DFT results

Ca2GeTe3 in P-3m1 by PET-OMAD-S (machine-learned potential) => G_VRH 26.94 GPa, E_VRH 66.04 GPa, c11 72.54 GPa, c12 17.53 GPa, c13 28.52 GPa, c33 66.91 GPa